{"compound": "InGaZnO4 in the amorphous state", "system": "O atom (of a hydroxyl; neighbours Zn at 1.99 Å (which has 4 O), In at 2.18 Å (6 O), Zn at 2.31 Å (5 O); H at 0.978 Å; 0.98 Å from the defect) at interstitial H (charge +1; as a hydroxyl; nearest metals Zn at 2.3 Å, In at 2.5 Å, Zn at 2.6 Å, Ga at 2.6 Å and Zn at 2.8 Å)", "method": "r2SCAN meta-GGA", "remark": "such values missed their lab check; a learned potential made the glass", "quadrupole coupling C_Q of ¹⁷O [MHz]": -6.32, "field-gradient asymmetry η": 0.76}